Relaxed structures from a DFT study of the aqueous cleavage of the Si-N bond of Si(NH2)2(OH)-N(SiH3)2 (a cluster model of silicon nitride) by HF with H3PO4; 3 further explicit waters, its parts already together

They can include metastable forms and fragments. Learned potentials proposed many of the starting structures.

The reactants' complex (1 F, 21 H, 3 N, 8 O, 1 P and 3 Si atoms, singlet), relaxed in B3LYP-D4 in a continuum of water:
37
pbc="F F F"
N 0.13 0.371 -1.102
Si -1.241 0.579 0.039
N -0.79 -0.578 1.335
O -2.59 0.114 -0.691
N -1.368 2.159 0.612
Si -0.344 2.883 1.853
Si -2.566 3.226 -0.137
F 0.147 -2.168 -1.946
O 3.915 0.598 2.252
P 2.866 -0.081 1.243
O 1.781 -0.665 2.108
O 2.421 0.905 0.193
O 3.751 -1.226 0.58
O -0.775 -3.153 0.311
O 2.708 -2.495 -1.47
O -2.401 -1.759 -2.491
H 0.189 -0.619 -1.477
H 0.046 0.992 -1.917
H -1.385 -0.487 2.168
H -0.892 -1.577 0.996
H -2.578 -0.603 -1.41
H 0.359 1.797 2.564
H 0.635 3.811 1.242
H -1.207 3.637 2.791
H -2.503 3.105 -1.611
H -2.2 4.601 0.276
H -3.931 2.909 0.337
H 2.856 -3.448 -1.379
H 4.65 1.056 1.811
H 0.229 -0.525 1.669
H 1.07 0.591 -0.643
H -1.643 -3.546 0.136
H -0.423 -2.889 -0.579
H 1.734 -2.396 -1.649
H 3.314 -1.699 -0.199
H -1.437 -1.987 -2.421
H -2.528 -1.432 -3.395

The products' complex (1 F, 21 H, 3 N, 8 O, 1 P and 3 Si atoms, singlet), relaxed in B3LYP-D4 in a continuum of water:
37
pbc="F F F"
N -0.693 2.202 1.925
Si -0.456 0.3 2.079
N -0.267 -1.608 2.4
O 1.055 0.452 1.471
N 2.17 -0.954 -0.715
Si 3.486 0.147 -1.017
Si 2.316 -2.686 -0.628
F -0.624 0.466 3.698
O -1.558 -1.765 -0.941
P -1.305 -0.907 -2.279
O -1.135 -1.876 -3.4
O -2.68 -0.113 -2.523
O -0.195 0.086 -2.015
O -1.786 -0.052 1.17
O -0.517 2.526 -0.991
O -3.007 1.67 -0.504
H -1.606 2.536 2.252
H 0.014 2.711 2.465
H -0.148 -2.149 1.536
H -1.089 -2 2.872
H -0.348 1.639 -1.417
H 4.098 -0.024 -2.363
H 4.542 -0.084 -0.001
H 2.971 1.532 -0.911
H 3.62 -2.999 0.007
H 2.265 -3.335 -1.964
H 1.215 -3.246 0.193
H -3.759 2.265 -0.365
H -2.294 0.649 0.686
H -2.221 2.233 -0.721
H -0.587 2.499 0.939
H 1.302 -0.64 -1.197
H -0.23 3.196 -1.628
H 0.542 -1.821 2.992
H 1.452 -0.208 0.849
H -2.887 0.56 -1.821
H -1.654 -1.2 -0.133

An intermediate (1 F, 21 H, 3 N, 8 O, 1 P and 3 Si atoms, singlet), relaxed in B3LYP-D4 in a continuum of water:
37
pbc="F F F"
N -1.394 -0.48 -0.09
Si 0.142 0.688 0.289
N 1.762 1.777 0.472
O -0.419 1.85 -0.722
N -0.241 0.795 1.988
Si -1.395 2 2.486
Si 0.562 -0.243 3.132
F 3.599 0.905 -1.752
O 2.811 -1.374 -1.794
P 1.447 -1.669 -1.212
O 1.584 -3.018 -0.385
O 0.292 -1.737 -2.166
O 1.156 -0.58 -0.09
O -0.754 -3.31 0.875
O -2.469 1.378 -2.378
O -0.788 -0.056 -3.96
H -2.299 -0.046 0.108
H -1.401 -0.777 -1.072
H 1.549 2.756 0.684
H 2.378 1.44 1.218
H -1.232 1.706 -1.275
H -0.851 3.375 2.339
H -2.621 1.909 1.652
H -1.75 1.772 3.905
H 0.113 -1.653 3.019
H 0.273 0.241 4.501
H 2.03 -0.218 2.905
H -0.093 0.52 -4.313
H 3.274 -0.062 -1.774
H 0.737 -3.242 0.098
H -1.344 -1.353 0.453
H -2.768 2.173 -2.845
H -1.316 -4.05 0.595
H 2.328 1.761 -0.387
H -1.913 0.881 -3.034
H -0.328 -0.646 -3.308
H -0.662 -3.411 1.836

An intermediate (1 F, 21 H, 3 N, 8 O, 1 P and 3 Si atoms, singlet), relaxed in B3LYP-D4 in a continuum of water:
37
pbc="F F F"
N 0.918 1.988 0.886
Si -0.488 1.187 -0.241
N 0.477 1.942 -1.8
O -1.195 0.673 1.269
N -1.756 0.469 -1.323
Si -3.039 1.482 -1.884
Si -1.717 -1.221 -1.683
F -1.272 2.711 -0.196
O 3.01 -0.272 0.18
P 1.909 -0.792 -0.824
O 2.277 -0.371 -2.202
O 1.84 -2.357 -0.708
O 0.538 -0.273 -0.327
O -0.043 -1.174 2.746
O 2.582 -0.562 2.714
O 0.497 -3.356 1.253
H 0.64 2.923 1.197
H 1.054 1.426 1.73
H 1.109 1.261 -2.248
H 1.037 2.775 -1.594
H -2.128 0.441 1.163
H -3.918 2.005 -0.804
H -2.54 2.648 -2.664
H -3.911 0.701 -2.801
H -0.599 -1.622 -2.576
H -2.972 -1.582 -2.396
H -1.659 -2.08 -0.473
H -0.509 -0.473 2.196
H 2.84 -0.423 1.173
H -0.524 -1.233 3.585
H 1.843 2.08 0.457
H 1.623 -0.802 2.811
H 0.23 -2.595 1.833
H -0.202 2.231 -2.508
H 3.075 -1.308 3.089
H 1.309 -2.742 0.076
H -0.334 -3.704 0.894

An intermediate (1 F, 21 H, 3 N, 8 O, 1 P and 3 Si atoms, singlet), relaxed in B3LYP-D4 in a continuum of water:
37
pbc="F F F"
N -2.238 1.378 -1.235
Si -0.558 0.4 -1.294
N 0.083 1.523 0.144
O -1.11 -0.685 -0.065
N 1.257 -0.458 -1.335
Si 2.54 0.522 -2.14
Si 1.188 -2.16 -1.933
F 0.034 1.573 -2.386
O -0.191 -1.208 2.301
P 1.412 -1.269 2.37
O 1.985 -0.288 1.379
O 1.806 -1.186 3.805
O 1.783 -2.718 1.75
O -1.107 -0.631 -2.549
O -2.379 2.179 1.631
O -1.652 0.634 3.762
H -2.498 1.685 -0.285
H -2.232 2.21 -1.834
H -0.688 1.818 0.768
H 0.773 1.037 0.743
H -2.445 3.097 1.933
H 3.813 -0.209 -1.929
H 2.267 0.607 -3.585
H 2.621 1.84 -1.484
H 2.464 -2.781 -1.504
H 0.069 -2.899 -1.329
H 1.146 -2.145 -3.408
H -1.117 -0.064 3.32
H 1.565 -0.522 -0.333
H -2.368 0.158 4.21
H -2.998 0.781 -1.572
H -2.182 1.646 2.442
H -1.584 -1.456 -0.408
H 0.527 2.378 -0.197
H -0.552 -1.031 1.37
H 1.522 -3.462 2.319
H -0.954 -0.296 -3.443

An intermediate (1 F, 21 H, 3 N, 8 O, 1 P and 3 Si atoms, singlet), relaxed in B3LYP-D4 in a continuum of water:
37
pbc="F F F"
N 0.25 2.935 -0.854
Si 0.243 1.022 -0.293
N 0.938 1.504 1.214
O -1.377 1.069 -0.669
N 1.279 0.577 -1.641
Si 0.516 0 -3.088
Si 2.987 0.488 -1.369
F -3.503 -2.506 -1.27
O -0.712 -1.565 2.534
P -0.842 -1.656 0.97
O -2.263 -1.385 0.526
O -0.44 -3.119 0.603
O 0.161 -0.695 0.329
O -3.563 0.62 2.005
O -1.098 0.905 3.216
O 2.099 -3.511 0.286
H -0.148 3.038 -1.791
H -0.308 3.534 -0.236
H 1.431 0.801 1.76
H 1.379 2.414 1.329
H -1.889 0.271 -0.442
H -0.38 -1.154 -2.82
H -0.306 1.063 -3.724
H 1.563 -0.427 -4.047
H 3.675 0.202 -2.65
H 3.346 -0.583 -0.397
H 3.502 1.769 -0.819
H 1.191 3.338 -0.891
H 2.537 -3.822 1.095
H -0.848 -0.614 2.893
H 0.56 -3.287 0.506
H -3.208 -0.106 1.445
H -3.829 1.31 1.379
H -1.998 0.984 2.816
H -0.482 1.31 2.56
H 2.519 -2.656 0.089
H -2.982 -2.066 -0.552

An intermediate (1 F, 21 H, 3 N, 8 O, 1 P and 3 Si atoms, singlet), relaxed in B3LYP-D4 in a continuum of water:
37
pbc="F F F"
N 0.225 -0.98 -3.067
Si -0.179 0.33 -1.675
N -0.781 1.387 -0.161
O 1.098 -0.267 -0.841
N 0.078 1.699 -2.713
Si 1.67 2.417 -2.727
Si -1.232 2.309 -3.69
F -1.7 -0.284 -1.708
O 1.188 -2.041 2.538
P 0.805 -0.491 2.636
O 1.585 0.315 1.628
O 0.933 -0.109 4.082
O -0.72 -0.408 2.146
O 1.258 -2.897 0.008
O -2.406 -1.658 3.75
O -0.697 -1.333 5.839
H -0.388 -0.896 -3.884
H 1.187 -0.887 -3.408
H -1.643 1.899 -0.373
H -0.091 2.087 0.128
H 1.3 0.027 0.107
H 2.682 1.461 -3.246
H 2.075 2.806 -1.353
H 1.641 3.616 -3.593
H -2.359 2.759 -2.833
H -0.741 3.445 -4.499
H -1.748 1.245 -4.589
H -3.219 -1.158 3.917
H 1.221 -2.398 1.602
H 1.271 -2.019 -0.439
H 0.131 -1.945 -2.73
H -1.883 -1.599 4.592
H 2.104 -3.311 -0.222
H -0.968 0.805 0.672
H -1.392 -0.874 2.735
H -0.034 -0.898 5.236
H -0.275 -2.154 6.132

An intermediate (1 F, 21 H, 3 N, 8 O, 1 P and 3 Si atoms, singlet), relaxed in B3LYP-D4 in a continuum of water:
37
pbc="F F F"
N 1.024 -3.228 -0.089
Si 0.716 -1.389 -0.648
N 0.212 0.375 -1.242
O -1.141 -1.868 -0.66
N 2.478 -1.026 -0.733
Si 3.242 -0.332 0.658
Si 3.348 -1.349 -2.194
F 0.652 -1.932 -2.255
O -2.845 -0.818 0.884
P -2.666 0.651 1.195
O -1.277 0.869 1.961
O -2.46 1.354 -0.231
O -3.732 1.334 1.996
O 0.485 -0.86 0.979
O -3.55 4.02 2.255
O -2.073 3.958 -0.03
H 0.18 -3.7 0.248
H 1.727 -3.298 0.654
H -0.769 0.638 -1.065
H 0.374 0.481 -2.248
H -3.634 3.03 2.24
H 2.689 0.999 1.023
H 4.684 -0.131 0.356
H 3.172 -1.203 1.861
H 2.856 -0.559 -3.354
H 3.31 -2.785 -2.581
H 4.777 -0.99 -1.999
H -2.522 4.469 -0.721
H -0.556 0.273 1.602
H -2.594 4.123 0.799
H 1.378 -3.789 -0.871
H -3.041 4.221 3.055
H -1.837 -1.439 -0.019
H 0.783 1.09 -0.782
H -1.55 -2.005 -1.529
H -2.313 2.351 -0.191
H 0.475 -1.532 1.675
